[mBEEF] SnReS₂Se₂ in P3̄m1, no. 164: electronic DOS in a window of about ±0.2 eV centered on the Fermi energy = 0.524 states/eV per atom, spin polarisation in the vicinity of the Fermi level = 38.34 %, maximum local spin moment = 1.587 μB
[DFT (PBEsol)] SnZn₃S₄ in Pm3̄m, no. 221: crystal density = 5.196 g/cc, ⟨d_NN⟩ = 2.606 angstrom, unit-cell edge length a = 5.212 angstrom, average distance from the Zn site to its 6 nearest neighbors = 2.606 angstrom
[MS0] NbFeF₆ in Fm3̄m, no. 225, AFM, alternating (311) planes: theoretical E_gap = 0.00 eV
[hybrid DFT (HSE06)] NbCuO₃ in R3̄, no. 148: threshold energy for strong absorption (10 per micrometer) = 2.364 eV, reflectivity at 589 nm = 33.02 %, n(589 nm) = 3.702, extinction coefficient at 589 nm = 0.005, n(193 nm) = 2.517, extinction coefficient at 193 nm = 1.341
[HSE12s+SOC] HfO (hafnium monoxide) in P6̄2m, no. 189, -3% [112̄0] uniaxial strain, lateral dimensions fixed: theoretical E_gap = 0.45 eV
[DFT (PBEsol)] SnNbTiHf in P4mm, no. 99, (001)-plane biaxial strain: -1.6%: electronic DOS in a window of about ±0.2 eV centered on the Fermi energy = 0.701 states/eV per atom, average Fermi velocity = 3.942 10⁵ m/s, strain-induced change in total energy = 6.423 meV per atom, average in-plane stress (tensile positive) = -3.264 GPa
[hybrid DFT (HSE06)] Al₃NiNb₂ in P6₃/mmc, no. 194: electronic DOS in a window of about ±0.4 eV centered on the Fermi energy = 0.295 states/eV per atom
[r²SCAN+D3(BJ)] Ga₅AlN₅As in P6̄m2, no. 187: threshold energy for strong absorption (10 per micrometer) = 2.494 eV, reflectivity at 589 nm = 26.17 %, n(589 nm) = 3.052, extinction coefficient at 589 nm = 0.342, n(193 nm) = 2.501, extinction coefficient at 193 nm = 2.109